Computed values

At the RPBE ΔSCF on r²SCAN+rVV10 geometries level, a surface Co atom (bonded to 9 Co, and to Se of the adsorbate; 0.1 Å above the adsorbate-free surface's top heavy atom; one of 3 alike) beside reacted H2Se (split into Se (on Co) and 2 × H (on Co)) on Co(0001) (clean surface) (1.19 nm⁻² coverage) (remark: its lab check passed, but had no case like this; other products may be lower; about the mean of a spin-split line) shows a core-level Co 2p3/2 binding-energy shift (relative to the substrate's own line) of -0.12 eV.